Calculations on Hf3Fe2Ni in P4/mmm with WC yield a ΔHf of -0.34 eV per atom.